Computed values

As2PS6 (P-31m) was studied in rev-vdW-DF2 (remark: doubtful: the cell and its end members may not have kept one structure), where its enthalpy of mixing ΔH_mix from the P-3m1 end members AsS2 and PS2 equals -24.20 meV/atom.